First-principles data

SrF2(111), top Sr atom (originally bonded to 7 F) carrying 1 CH3COO (the surface has 1 F fewer), 1.29 nm² cell; r²SCAN+rVV10; q_Bader(Sr): 1.72 e; Q_Bader(ligands, total): -0.86 e; Δz(Sr), outward positive: -0.02 angstrom; smallest bond length linking the strontium atom to the surface: 2.46 angstrom; number of surface atoms still bonded to the Sr atom: 6
ordered Ga0.25Al0.75P (P-43m, no. 215), Sr(Al) center, an ordered alloy; r²SCAN; Bader charge on Sr for defect charge state q = +1: 1.44 e; Bader charge on Sr for defect charge state q = -1: 1.40 e